cubic intermetallic MgAuIn (F4̄3m, #216) by PET-OMat-S (machine-learned potential) → elastic stiffness coefficient c11 71.09 GPa, elastic stiffness coefficient c12 60.56 GPa, elastic stiffness coefficient c44 -3.49 GPa
trigonal YSi₂Ge₂ (P3̄m1, #164) by MACE-MPA-0 (machine-learned potential) → elastic stiffness coefficient c11 65.98 GPa, elastic stiffness coefficient c12 81.05 GPa, elastic stiffness coefficient c13 52.08 GPa, elastic stiffness coefficient c33 110.4 GPa, elastic stiffness coefficient c44 43.41 GPa
tetragonal calcium tin arsenide (CaSnAs₂) (I4̄2d, #122) by DFT (LDA) (remark: doubtful: the cell is unstable against strain in DFT) → elastic stiffness coefficient c11 105.0 GPa, elastic stiffness coefficient c12 44.05 GPa, elastic stiffness coefficient c13 33.01 GPa, elastic stiffness coefficient c33 24.85 GPa, elastic stiffness coefficient c44 12.73 GPa
tetragonal sodium lithium magnesium selenide (NaLiMgSe₂) (I4̄m2, #119) by DFT-PBEsol (remark: doubtful: the cell is unstable against strain in DFT) → elastic stiffness coefficient c11 62.06 GPa, elastic stiffness coefficient c12 8.24 GPa, elastic stiffness coefficient c13 10.93 GPa, elastic stiffness coefficient c33 57.17 GPa, elastic stiffness coefficient c44 -10.84 GPa